Q: What does r²SCAN+rVV10 give for the reaction As-As + HCl → As-Cl + H-As of one molecule with one As-As bond in amorphous As2Se3 (at one 2.48 Å bond picked as typical, with the attacked As bonded to 2 Se and 1 As, and the leaving As to 2 Se and 1 As at angles of 97° and 102° to the bond, with the molecule beside it, before it reacts) (remark: a learned potential made the glass)?
A: The distance from the attacked As to the leaving As is 2.50 Å, the distance from the attacked As to the molecule's Cl is 3.22 Å, the distance from the molecule's Cl to the transferred H is 1.36 Å and the distance from the leaving As to the transferred H is 3.13 Å.